Computed values

Formula & Symmetry & Functional & Result \\
\hline
ScCo2P2 & I4/mmm & r2SCAN meta-GGA & worst-axis resistivity scaling figure of merit ρ$_0$ × λ 21.5 ×10⁻¹⁶ Ω m² \\
Ho$_3$Cu$_4$Si$_4$ (holmium copper silicide) & #71 & r2SCAN meta-GGA & elastic stiffness constant C$_{44}$ 77.8 GPa; elastic stiffness constant C$_{55}$ 84.5 GPa; elastic stiffness constant C$_{66}$ 104 GPa \\